Simulation summary

Crystal  Space group  Case  Functional  Remark  Ionisation energy [eV]
rhombohedral InCdSbSe (11-20)  No. 160  6.7 Å thick film  r2SCAN  -  5.27
La2GeI2  R-3m  sheet, 2 layers  LDA  -  5.10
ordered PtS1.5Se0.5  -  Te on the S site (site 1 of 3) in a sheet, with 16.7% tellurium  HSE06  doubtful  5.93
Al2Se3  -  (110) film, about 7 Å thick, with S for the outermost Se  HSE06  -  7.11
monoclinic IrAsTe (001)  No. 14  12.4 Å thick film  PBEsol  -  4.77
rhombohedral KO3Br (11-20)  No. 160  11.9 Å thick film  MS2  -  6.69
orthorhombic Zn2HgS3 (010)  No. 43  5.9 Å thick film  BEEF-vdW  -  6.11
tetragonal PbBaCl4 (101)  No. 123  8.2 Å thick film  v2-sregTM  -  7.00
rhombohedral HgCs4P2 (11-20)  No. 166  6.1 Å thick film  PBEsol  -  1.68
monoclinic Ga4N2PAs (010)  No. 8  3.5 Å thick film  r2SCAN+D4  -  5.62
orthorhombic CuFrO (100)  No. 63  9.1 Å thick film  r2SCAN+D4  -  2.28
orthorhombic ordered Hg0.5Zn0.5Se0.5Te0.5 (110)  No. 31  7.7 Å thick film  r2SCAN  -  5.59